YAu₂ (I4/mmm, no. 139), keeping the HfAu₂ lattice by PET-OMAD-S (machine-learned potential) -> stiffness matrix element C44 78.57 GPa, νH 0.354
Sr₉Te₂Se (C2/m, no. 12) by r²SCAN -> near-Fermi-level density of states (DOS, window half-width ≈ 0.4 eV) 0.815 states/eV per atom
LiCa₂AgI₆ (R3, no. 146) by HSE06 -> computed energy band gap 4.21 eV
Nb2MoCN2 (Amm2) by r2SCAN+SOC -> mean atomic volume 10.8 A^3/atom